DFT results

Crystal, System, Theory, Remark, 298 K reaction enthalpy [eV]
reaction 1/2 [RhCl3]2(g) + 1/2 B2H6(g) → Rh(s) + BCl3(g) + 3/2 H2(g), -, ωB97M-V with measured sublimation enthalpies, this method missed its lab check, -4.02
the reaction Mo(PhMe)2(g) + 14 H2O(g) → Mo(s) + 14 CO(g) + 22 H2(g), -, ωB97M(2) with measured sublimation enthalpies, the same calculation in ωB97M-V missed its lab check, 16.93
reaction Co(iPr-dad)2(g) + 3/2 Si2Cl6(g) → CoSi(s) + 2 SiCl2(g) + 2 CH3CN(g) + 3/2 C2H4(g) + 9/2 C2H2(g) + 5 HCl(g) + 2 NH3(g), "iPr-dad: 1,4-diisopropyl-1,4-diazabutadiene", ωB97M-V with measured sublimation enthalpies and rev-vdW-DF2's formation energy of the solid, this method missed its lab check, 17.92
reaction Ru(EtCp)2(g) + SiCl4(g) + H2(g) → RuSi(s) + 2 cyclo[C(CHCH3)CHCHCHCH](g) + 4 HCl(g), -, ωB97M(2) with measured sublimation enthalpies and rev-vdW-DF2's formation energy of the solid, the same calculation in ωB97M-V missed its lab check, 5.00
the reaction Ti(C6H6)2(g) + 3 SiH3Cl(g) → TiSi2(s) + 2 C6H6(g) + SiHCl3(g) + 4 H2(g), -, ωB97M(2) with measured sublimation enthalpies and rev-vdW-DF2's formation energy of the solid, the same calculation in ωB97M-V missed its lab check, -2.24
reaction Ir(CH2CHCHCH2)Cp(g) + 81/8 O2(g) → Ir(s) + 9 CO2(g) + 13/4 H2(g) + 9/4 H2O(g), -, CCSD(T) with measured sublimation enthalpies, -, -45.20
reaction Ir(acac)(CO)2(g) + 2 AlCl3(g) + 2 H2(g) → IrAl(s) + Al(acac)Cl2(g) + 2 CO(g) + 4 HCl(g), acac: acetylacetonate, ωB97M(2) with measured sublimation enthalpies and rev-vdW-DF2's formation energy of the solid, the same calculation in ωB97M-V missed its lab check, 1.13
reaction Ru(cymene)(tmm)(g) + 14 (CH3)2NNH2(g) → Ru(s) + 14 CH3NCH2(g) + 14 HCN(g) + 24 H2(g), "cymene: p-cymene, tmm: trimethylenemethane", ωB97M-V with measured sublimation enthalpies, this method missed its lab check, 19.49
reaction NiCp(NO)(g) + 6 SiH2Cl2(g) → NiSi2(s) + CpH(g) + 4 SiHCl3(g) + 7/2 H2(g) + NO(g), -, ωB97M(2) with measured sublimation enthalpies and rev-vdW-DF2's formation energy of the solid, the same calculation in ωB97M-V missed its lab check, -0.31
"reaction WBr5(g) + 9/2 SiH3CH3(g) → WSi2(s) + 5/2 SiBr2(g) + 27/4 H2(g) + 9/2 CH3(g), per WBr5 consumed", -, ωB97M(2) with measured sublimation enthalpies and rev-vdW-DF2's formation energy of the solid, the same calculation in ωB97M-V missed its lab check, 8.87
reaction Co(iPr-dad)2(g) + 2 SiH3CH3(g) → CoSi2(s) + 8/3 CH3CCH(g) + 2 CH3CN(g) + 2 C2H4(g) + 2 HCN(g) + 26/3 H2(g), "iPr-dad: 1,4-diisopropyl-1,4-diazabutadiene", ωB97M(2) with measured sublimation enthalpies and rev-vdW-DF2's formation energy of the solid, the same calculation in ωB97M-V missed its lab check, 10.42
reaction 1/2 [Al(N(CH3)2)3]2(g) + 1/3 [CuI]3(g) → Cu(s) + Al(N(CH3)2)2I(g) + CH3NCH2(g) + 1/2 H2(g), -, ωB97M(2) with measured sublimation enthalpies, the same calculation in ωB97M-V missed its lab check, 1.87
reaction Sc(Me-amd)Cp2(g) + 2 [AlI3]2(g) + 5 H2(g) → Al3Sc(s) + AlCp(g) + CpH(g) + CH3NCCH2(g) + HCN(g) + 12 HI(g), "Me-amd: N,N'-dimethylacetamidinate", ωB97M(2) with measured sublimation enthalpies and rev-vdW-DF2's formation energy of the solid, the same calculation in ωB97M-V missed its lab check, 19.94
the reaction TiBr4(g) + 1/2 Si2Cl6(g) + 7/2 H2(g) → TiSi(s) + 4 HBr(g) + 3 HCl(g), -, ωB97M-V with measured sublimation enthalpies and rev-vdW-DF2's formation energy of the solid, this method missed its lab check, 4.23
the reaction 4 Ir(C2H4)2Cp(g) + 7 SiH2Cl2(g) → Ir4Si5(s) + 4 CpH(g) + 2 SiCl2(g) + 8 C2H4(g) + 10 HCl(g), -, CCSD(T) with measured sublimation enthalpies and rev-vdW-DF2's formation energy of the solid, -, 4.81
reaction 15 AlH3(N(CH3)3)(g) + 2 IrF6(g) → Ir2Al9(s) + 6 AlHF2(g) + 15 N(CH3)3(g) + 39/2 H2(g), -, ωB97M-V with measured sublimation enthalpies and rev-vdW-DF2's formation energy of the solid, this method missed its lab check, -31.97
the reaction Pt(CH3)2(CO)2(g) + 1/2 Si2H6(g) → PtSi(s) + 2 CO(g) + 3/2 H2(g) + 2 CH3(g), -, ωB97M-V with measured sublimation enthalpies and rev-vdW-DF2's formation energy of the solid, this method missed its lab check, 1.26
reaction 2 Al(CH3CH(CH2)CH3)3(g) + RhCp(CO)2(g) → RhAl(s) + AlCp(g) + 6 CH3C(CH2)CH3(g) + 2 CO(g) + 3 H2(g), -, ωB97M(2) with measured sublimation enthalpies and rev-vdW-DF2's formation energy of the solid, the same calculation in ωB97M-V missed its lab check, 3.58
reaction Ta(CH3O)5(g) + 2 SiH2I2(g) → TaSi2(s) + 5 CO(g) + 15/2 H2(g) + 4 HI(g), -, ωB97M(2) with measured sublimation enthalpies and rev-vdW-DF2's formation energy of the solid, the same calculation in ωB97M-V missed its lab check, 9.80
reaction MoF6(g) + 7/2 SiH3N(CH3)2(g) → MoSi2(s) + 3/2 SiF4(g) + 7/2 CH3NCH2(g) + 7 H2(g), -, ωB97M-V with measured sublimation enthalpies and rev-vdW-DF2's formation energy of the solid, this method missed its lab check, -5.40
the reaction 3 Al(CH3CH(CH2)CH3)3(g) + Ti(N(CH3)2)4(g) → Al3Ti(s) + 9 CH3C(CH2)CH3(g) + 4 CH3NCH2(g) + 13/2 H2(g), -, ωB97M(2) with measured sublimation enthalpies and rev-vdW-DF2's formation energy of the solid, the same calculation in ωB97M-V missed its lab check, 10.35
the reaction 2 Ni(CH2CHCH2)2(g) + SiH3CH3(g) → Ni2Si(s) + 7/2 CH3CHCH2(g) + 1/2 CH2CCH2(g) + CH3(g), -, CCSD(T) with measured sublimation enthalpies and rev-vdW-DF2's formation energy of the solid, -, -1.73
reaction NbCp(CO)4(g) + 2/3 Si3H8(g) → NbSi2(s) + 5/3 CH3CCH(g) + 4 CO(g) + 11/6 H2(g), -, ωB97M-V with measured sublimation enthalpies and rev-vdW-DF2's formation energy of the solid, this method missed its lab check, 1.58
reaction 2 Rh(CH2CHCH2)(CO)2(g) + 5 Al(CH3)3(g) → Rh2Al5(s) + 21/2 C2H2(g) + 4 CO(g) + 17 H2(g), -, ωB97M-V with measured sublimation enthalpies and rev-vdW-DF2's formation energy of the solid, this method missed its lab check, 23.57